Calculated properties

MgZnBe2Te4 in I-4 was studied in HSE06, where its calculated E_gap equals 2.85 eV.
AsK2Mg2P in Pmna, No. 53 was studied in HSE06, where its calculated E_gap equals 2.16 eV.